DFT results

Formula & Symmetry & Case & Theory & Remark & Formation enthalpy [eV/atom] \\
\hline
Y5Ti3N8 & #139 & C2/m ordered phase, 58% dissimilar pairs & TM & doubtful: it includes the strain energy of another functional's geometry & -1.65 \\
MgNi2Al & #123 & - & vdW-DF-cx & - & -0.43 \\
HfTi2Se6 & #12 & - & rev-vdW-DF2 & - & -1.21 \\
zinc germanium dinitride & #160 & - & PBEsol & - & -0.12 \\
La2Rh3Ag & R-3m & - & r²SCAN+D3(BJ)-ATM & - & -0.57 \\
Zn4S2SeTe & #156 & - & PBEsol & - & -0.62 \\
Mg3Hg4Se7 & #160 & R3m ordered phase, 14% dissimilar pairs & PBEsol & - & -0.63 \\
Ca4BiS2Cl & #139 & - & PET-OMAD-S (machine-learned potential) & - & -1.75 \\
K2CdSiTe4 & #121 & I-42m ordered phase, 33% dissimilar pairs & AM05 & doubtful: it includes the strain energy of another functional's geometry & -0.51 \\
NaMg3CdP3 & #25 & - & r²SCAN & - & -0.55 \\
Cs2Sc2Bi2S & #139 & - & rVV10 & - & -1.03 \\
Nb3Co3Ge2Si & #189 & - & PET-OMat-S (machine-learned potential) & - & -0.47 \\
Sc3Sb2Bi & #194 & - & r²SCAN & - & -1.04 \\
Sn2PSe2 & R-3m & - & rev-vdW-DF2 & - & -0.25 \\
SrPbZnSb2 & Cmc21 & - & LDA & doubtful: it includes the strain energy of another functional's geometry & -0.40 \\
Ca2HfMoO6 & #225 & - & r²SCAN & doubtful: a missing or small moment may come from starting with too little spin, or none & -3.01 \\